Computed values

RPBE against the same mixture relaxed again gives Mg2HfN2 [P-3m1] (compare: mixture) a RPBE reaction energy for formation from the competing phases of 91 meV per atom.